## SrBa2SeO6 in #225
r²SCAN+rVV10 results
shear modulus: 63 GPa
Young modulus: 162 GPa

## Pd3Co4 in #139
r2SCAN results
shear modulus: 84 GPa
Young modulus: 219 GPa

## Pd10FeB3 in #225
r2SCAN results
shear modulus: 47 GPa
Young modulus: 130 GPa

## ordered Sr0.75Ca0.25ClF in #99
r2SCAN results
shear modulus: 28 GPa
Young modulus: 71 GPa

## LuFe2 in P63/mmc
r2SCAN results
shear modulus: 32 GPa
Young modulus: 87 GPa

## PbSb2O6-type SrSb2O6 in #162
r2SCAN results
shear modulus: 50 GPa
Young modulus: 130 GPa

## Sc2GeSe in #166
r2SCAN results
shear modulus: 50 GPa
Young modulus: 125 GPa

## PbCoMn2 in #44
r2SCAN results
shear modulus: 29 GPa
Young modulus: 77 GPa

## In3YSe6 in #146
r2SCAN results
shear modulus: 19 GPa
Young modulus: 53 GPa

## CsBrF4 in #71
r²SCAN+rVV10 results
shear modulus: 8 GPa
Young modulus: 20 GPa

## Co2Mn5 in #12
r2SCAN results
shear modulus: 63 GPa
Young modulus: 159 GPa

## NiMn3Hf2 in #166
r2SCAN results
shear modulus: 92 GPa
Young modulus: 218 GPa